Ba2SiTe4 in P21/m, ion: Ba, by: vacancy, directions: 1; a learned potential (on structures that it relaxed and DFT didn't); diffusion barrier of barium vacancies along the easiest route, computed with a machine-learning force field (MLFF) 0.96 eV